First-principles data

wurtzite AlN [P63mc, #186], B_Al–Va_N center, charge 0, spin 1/2, about Cs symmetry, nucleus: Al with 4 N at 1.88 to 1.91 Å, 2.87 Å from the atom with the most spin, mean of 2 alike, the higher in isotropic coupling's size of 2 such
functional: DD-PBE0 on HSE06 geometries
²⁷Al nuclear quadrupole coupling constant (NQCC): 1.75 MHz
net unpaired spin inside the atomic Voronoi polyhedron: 0.017 electrons

CH3CH2I* → CH3CHI* + H* on Ir(111) at an hfac precoverage of 1.9 nm⁻², 1.61 nm² cell, hfac: hexafluoroacetylacetonate
functional: r2SCAN+rVV10//rev-vdW-DF2
remark: the same calculation in rev-vdW-DF2 missed its lab check on clean surfaces' barriers; any barrier to entering the layer is left out
E_TS relative to the gas-phase reactant: -0.88 eV

the reaction SiH2Cl2* → SiHCl2* + H* on Ni/Si-terminated NiSi(111) precovered with 8.6 CO per nm², 1.16 nm² cell
functional: RPBE//rev-vdW-DF2
remark: the surface itself rearranges; the barrier may be too high, as the path starts above the reactants' lowest state; the reactant is unbound in this method, so this means little
intrinsic activation energy of the surface step, from the adsorbed reactant: 1.94 eV

NbC [Fm-3m, #225], stretched along [110], otherwise unconstrained
functional: r²SCAN
remark: past the first instability in r2SCAN
dilatation at 40% applied strain in tension: 20.7 %
dilatation at 42.5% applied strain in tension: 22.4 %
dilatation at 45% applied strain in tension: 23.8 %

amorphous InGaZnO4 with a surface OH density of 6.9 nm⁻², C atom (in C8H19N2OW; bonded to 3 H and C; one of 6 alike) of the adsorbed product of the step O-W(NtBu)2(NMe2)* + H2O → O-W(NtBu)2(OH)* + HNMe2 (earlier: W(NtBu)2(NMe2)2 binds at O-H and loses NMe2 as HNMe2), areal coverage of 0.86 per square nanometer
functional: r2SCAN on r2SCAN+rVV10 geometries
remark: one small patch, and a learned potential made the glass; the surface is metastable, as it has a lower form; the product may have lower forms
ground-state q_Bader(C): 0.04 e
QTAIM charge of C in the presence of the core hole, including the hole's charge: -1.08 e
adsorbate's uptake of Bader electrons in response to core ionisation (overstates the charge transfer): 0.15
peak-to-peak variation of the initial-state carbon 1s shift among like atoms: 0.33 eV

aqueous oxidation of the Si-Sb bond of Si(OH)3-SbH2 (a cluster model of antimony-doped silicon) by HO2⁻, stepwise oxidative pathway, 1 M etchant, 3 added explicit waters
functional: ωB97M-V/C-PCM//B3LYP-D4
remark: this method missed its lab check
Gibbs free energy of activation ΔG‡ at 25 °C for the greatest climb from the reactants or any previously reached minimum: 35.3 kJ/mol
log10(k_Eyring/s⁻¹) per bond at 25 °C with 1 mol/L etchant: 6.6

chlorine-passivated Si0.5Ge0.5(100)-2×1 surface with a single Cl bonded to every dimer atom, etch step (*Ge)(*Si)(*SiCl)GeCl + H(g) → (*Ge)(*SiCl)GeHCl + *Si• (H• breaking the Ge-Si back bond, from the Ge side), at a site with one Ge that starts bonded to Cl at 2.16, Si at 2.41, Si at 2.47 and Ge at 2.44 Å, whose 2.41 Å bond breaks, 1.22 nm² cell
functional: HSE06-D3(BJ)//r2SCAN+rVV10
remark: its k-points omit Γ, so the gap may be too wide; one random arrangement of the alloy
theoretical band gap of the thin slab before the reaction step, including surface states: 1.89 eV
highest occupied orbital energy of the initial slab on the absolute vacuum scale: -6.59 eV
energy of the lowest unoccupied state of the initial slab, referenced to vacuum: -4.70 eV

one Ar atom on free-standing monolayer 1H-WSe2 with two Se vacancies, one in each face and as close as they can be, in its physisorption well
functional: r2SCAN+rVV10
distance from the midplane of the sheet: 4.15 Å
lateral separation from the defect centre: 0.01 Å
Bader net charge Q_Ar: -0.02 e
minimum guest-to-sheet argon–selenium distance r_min: 4.02 Å
minimum guest-to-sheet argon–tungsten distance r_min: 4.45 Å
maximal single-atom displacement in the host sheet: 0.00 Å

2H-WSe2, Cl_Se–H_i center, 2H polytype, at the measured lattice, charge -1, Cs symmetry, local vibrational mode: the highest of 3
functional: r²SCAN
harmonic frequency shift on replacing the defect's hydrogen with deuterium: -403.1 cm^-1
harmonic isotopic frequency ratio ω_H/ω_D (D substituted for the H atom of the defect): 1.410

Cu3Al [Pmmn, #59], free-standing [001] nanowire (d = 0.98 nm), stoichiometry Al7Cu21, 28 atoms per cell along the wire, b longer than a
functional: r²SCAN
electronic density of states at the Fermi energy, N(E_F): 0.262 states/(eV atom)

Pt(CH3)2(CO) + N2H4 → Pt(CH3)2(NH2)2(CO) (gas phase, oxidative addition)
functional: PBE0-D3(BJ)//ωB97X-D3(BJ)
remark: the same calculation in ωB97M-V missed its lab check on activation energies; spin-contaminated
ΔH‡(298 K) relative to separated reactants on the singlet surface: 133.2 kJ/mol

theta-Al2O3, F_O–Mg_Al center, charge -1, spin 1/2, on the O site with 3 Al at a mean 1.83 Å and the Al site with 6 O at a mean 1.93 Å, about C1 symmetry, nucleus: Al with 3 O at 1.77 to 1.80 Å and 1 F at 1.89 Å, with the most spin
functional: HSE06
remark: this charge is never the stable one
²⁷Al nuclear quadrupole coupling constant (NQCC): 10.2 MHz
asymmetry parameter η: 0.60
net unpaired spin inside the atomic Voronoi polyhedron: 0.311 electrons
s-orbital spin population in the atom's PAW sphere: 0.064 electrons
local p-channel spin population (PAW-sphere projection): 0.060 electrons
atomic d spin population ρ_d (PAW sphere): 0.017 electrons

HfB2 [P6/mmm, #191], oxygen trapped by the boron vacancy, O 1-fold coordinated to B, vacancy creation included, O from H2O precursor giving off H2, B removed to its elemental phase
functional: r²SCAN
remark: not checked against measurements
solution energy without ZPE correction: 4.31 eV
ZPE-corrected solution energy: 4.10 eV

a free-standing (001) film of 6 cation layers cut from antipolar orthorhombic (Pbca) Hf0.5Zr0.5O2, indexed on a 10.0 × 5.2 × 5.1 Å cell, Hf and Zr in alternate planes, with 2 × (O replaced by NH) on each face per 53 Å² cell
functional: r2SCAN+rVV10
remark: not checked against measurements
average cation Bader charge in cation layer 1 from the surface (averaged over both surfaces): 2.53 e
average cation Bader charge in cation layer 2 from the surface (averaged over both surfaces): 2.64 e
average cation Bader charge in cation layer 3 from the surface (averaged over both surfaces): 2.67 e

OH-terminated m-ZrO2(001) (7.5 bridging OH nm⁻²), surface O atom (bonded to H and 2 Zr, and to Zr of the adsorbate; level with the adsorbate-free surface's top heavy atom) beside the adsorbed product of the step O-H* + Zr(NEtMe)4 → O-Zr(NEtMe)3* + HNEtMe, areal coverage of 0.93 per square nanometer
functional: r2SCAN on r2SCAN+rVV10 geometries
remark: the product may have lower forms
ground-state q_Bader(O): -1.33 e
QTAIM charge of O in the presence of the core hole, including the hole's charge: -0.84 e

scission of the Sn-O linkage in Sn(OH)3-OZn(OH)(H2O)2, a cluster model for an oxide containing In, Ga, Zn or Sn such as IGZO or ITO, by HCl in water, via initial addition of the incoming ligand to the metal, 1 M etchant as a preformed complex, 3 added explicit waters
functional: ωB97M-V/C-PCM//B3LYP-D4
remark: this method missed its lab check; includes the metal's uptake of water; the metal may hold too few waters; forms with a further bridge, which can be much lower, were left out
ΔG_RC relative to isolated reactants (T = 25 °C): -165.5 kJ/mol
Gibbs free energy of the first transition state (Sn-Cl bond formation) relative to the separated reactants at 25 °C: -143.5 kJ/mol
relative Gibbs energy of the post-reaction complex (25 °C, separated reactants as zero): -143.3 kJ/mol

fourth transition state in the aqueous oxidation of the Zn-Te bond of Zn(OH)(H2O)2-TeH (a cluster model of ZnTe) by Br2, 3 further explicit waters, etchant at 1 mol/L, multistep oxidation; at this point: Zn-Br forms and Zn-Te breaks
functional: B3LYP-D4/C-PCM
remark: the vibrations don't confirm a saddle
r(Zn–Te_leaving): 2.910 Å
magnitude of the imaginary wavenumber: 26 cm^-1
length of the forming Zn–Br bond: 2.786 Å
attack angle relative to the bond to the leaving group: 62 deg

reconstructed, initially unterminated m-HfO2(001) with 2 Cl substituting for each O (2.8 per nm²), recoil ejection of HfCl from the surface, collective outward surface-normal recoil of 17.78 eV on HfCl with its co-shared ligands, 4 Hf-O, 1 Hf-Cl and 1 Cl-Hf substrate bonds, Hf 3.39 Å below the highest atom, 1.06 nm² cell, 0 K, one trajectory, ejecta = kicked atoms and ligands that came along, less those that separated
functional: r2SCAN molecular dynamics
remark: may be off, as the trajectory didn't conserve energy well
maximum restoring force on the departing fragment: 7.83 eV/Å
rise of the departing fragment at the maximum attractive force: 0.83 Å

layered hexagonal (held flat) AlN with Be on 18.8% of the cation sites and compensating vacancies on 6.25% of the N sites, stress-free, one quasi-random Al39Be9N45 cell
functional: HSE06 on r2SCAN+rVV10 geometries
remark: this method missed its lab check
theoretical E_g (counting any defect levels): 2.61 eV

luzonite Ga0.75Al0.25As [P-43m, #215], Co_Ga, ordered compound, μ_i set to the pure elements
functional: rev-vdW-DF2 with HSE06 band edges
remark: not checked against measurements
defect formation energy at mid-gap: 1.70 eV
energetically most favorable charge state, Fermi level halfway between VBM and CBM: -1 e

amorphous In-Ga oxide (In:Ga = 2:1), In atom (bonded to 6 O; 3.38 Å from the defect) at an O vacancy holding one H (charge +1; as H on metal; the missing O was bonded to 2 In and 1 Ga; nearest metals Ga at 1.9 Å, In at 2.3 Å, In at 2.6 Å, In at 3.2 Å and In at 3.4 Å)
functional: r²SCAN
remark: such values missed their lab check, which had only other elements; a learned potential made the glass
¹¹⁵In C_Q: -199 MHz
electric field gradient asymmetry parameter: 0.85

clean (111) surface of CuO, reaction Cu(acnac)* + Hacnac(g) → Cu(acnac)2* + H* (on O) (acnac = 4-iminopent-2-en-2-olate) at a top Cu atom (originally bonded to 3 O), surface unit cell of 1.39 nm²
functional: rev-vdW-DF2//r2SCAN+rVV10
remark: not checked against measurements; a state may be metastable; another spin state is close in energy; includes a change of distant moments; its electronic state is in doubt; r2SCAN+rVV10 distorts this crystal's cell
ligand uptake energy (negative = exothermic): -1.10 eV

reaction Ru(dmpd)2* → Ru(CH3C(CH)CHC(CH2)CH3)(dmpd)* + H* on Ru(0001) precovered with 0.6 dmpd per nm², 1.59 nm² cell, dmpd: 2,4-dimethylpentadienyl
functional: RPBE//rev-vdW-DF2
remark: the reactant is unbound in this method, so this means little
intrinsic activation energy of the surface step, from the adsorbed reactant: 0.31 eV

a free-standing (10-10) film of 6 cation layers cut from wurtzite (P63mc) ZnO, 2×1 cell, bare, doped with 2 N for O and 1 O vacancy per 34 Å² cell, dopants in the outermost cation layer
functional: r2SCAN+rVV10
remark: not checked against measurements
dopant-induced mean bond-vector change of cation layer 1 (layers counted from the face near the dopants): 0.90 Å
dopant-induced mean bond-vector change of cation layer 2 (layers counted from the face near the dopants): 0.08 Å
dopant-induced mean bond-vector change of cation layer 3 (layers counted from the face near the dopants): 0.02 Å
dopant-induced mean bond-vector change of cation layer 4 (layers counted from the face near the dopants): 0.01 Å
dopant-induced mean bond-vector change of cation layer 5 (layers counted from the face near the dopants): 0.00 Å
dopant-induced mean bond-vector change of cation layer 6 (layers counted from the face near the dopants): 0.00 Å

La2Si2O7 glass, reaction La-O + H2S → La-SH + H-O of one molecule with one La-O bond, a single bond of length 2.41 Å selected for low TS energy, target La bound to 7 O, departing O bound to 1 Si plus 2 La at 97° and 121° from the bond
functional: PBE0-D3(BJ) on r2SCAN+rVV10 geometries
remark: barely checked against measurements; a learned potential made the glass; other bonds change too; probably about 0.2 eV too low, to judge by coupled cluster on molecules; the search is unsure in glasses with a metal; the attacked bond doesn't fully break
E_TS (vs. free gas + empty glass): -0.51 eV

In-vacancy defect near the interface between Al2O3 and In0.5Ga0.5As(110), 2.6 Å into the In0.5Ga0.5As from interface 2, lower (110) In0.5Ga0.5As surface against Al2O3, 4 As nearest neighbours
functional: HSE06
remark: one site in one model; shallow levels aren't counted; includes a wider rearrangement of the stack; the defect moves or rebonds away from this site
stable charge state across the In0.5Ga0.5As band gap: -1 e

wet-etch step in which aqueous F⁻ together with NH4⁺ breaks the Si-O bond of Si(OH)F2-OSi(OH)3 (cluster model for SiO2), reactants plus 3 explicit H2O, preformed etchant complex conc. 1 M, associative mechanism
functional: r2SCAN-D4/SMD//B3LYP-D4
remark: this method missed its lab check; in ωB97M-V/SMD it lies below a neighboring minimum, so is no barrier from that side
ΔG(TS4) vs. separated reactants (Si–O cleavage, 25 °C): 25.5 kJ/mol

NiAl [Pm-3m, #221], He_i migration, p(He) = 1 bar, dilute-solution approximation, compound formation neglected
functional: PBEsol + harmonic transition-state theory on rescaled r2SCAN geometries and vibrations
remark: not checked against measurements; rough, as the barrier is comparable to kT
log10 permeability in atoms/(m·s) at 100 °C: -47.5
log10 permeability in atoms/(m·s) at 400 °C: -18.9
log10 permeability in atoms/(m·s) at 800 °C: -5.6

an adlayer of SiCl on Rh(100), 1.16 nm² cell
functional: rev-vdW-DF2
electron work function at a surface coverage of 0.9 nm⁻²: 5.55 eV
mean Bader charge per adsorbate at 0.9 per nm²: 0.59 e
electron work function at a surface coverage of 6.9 nm⁻²: 5.76 eV
mean Bader charge per adsorbate at 6.9 per nm²: 0.66 e
electron work function at a surface coverage of 7.7 nm⁻²: 5.67 eV
mean Bader charge per adsorbate at 7.7 per nm²: 0.70 e

InGaZnO4 (R3m) with La on 6.25% of the Ga sites (7.7×10²⁰ cm⁻³), crystal with Ga and Zn in separate layers, periodic array of neutral dopants, at the undoped r2SCAN lattice, no spin-orbit coupling
functional: TASK on r2SCAN geometries
remark: not checked against measurements
free carriers per dopant in the host bands: 0.00

TiC(001)/P4mm-PbZr0.5Ti0.5O3(001)/TiC(001) capacitor under short-circuit boundary conditions, 16 cation planes thick, ending in (Zr,Ti)O2 below and PbO above, ordered alloy, rock-salt TiC strained to fit the film, abrupt single-domain model, polarized toward the top interface
functional: LDA on r2SCAN+rVV10 geometries
remark: the same calculation in HSE06 missed its lab check; the electrode is strained by up to 7.7%; carriers spilled into the film in r2SCAN+rVV10, so barriers and fields reflect a pinned band edge, not the interface
n-type Schottky barrier with polarisation pointing away from the interface: 0.73 eV
electron barrier Φ_e at the interface with positive bound polarization charge: -0.21 eV
hole Schottky barrier height with polarization pointing away from the interface: 1.62 eV
p-type Schottky barrier with polarisation pointing towards the interface: 2.57 eV

bare Cu(111) facet, reaction CoCp(CO)2 → Co(C5H5)(CO)* + CO* (dissociative adsorption), surface cell area 0.88 nm²
functional: r2SCAN+rVV10
remark: this method missed its lab check on barriers; a structure isn't fully relaxed
barrier height referenced to the adsorbed state: 0.25 eV
ΔE‡ measured from the infinitely separated reactants: -1.07 eV
reverse barrier height E_b,rev: 0.47 eV
overall reaction barrier, maximum energy rise from any state to a subsequent state: 0.25 eV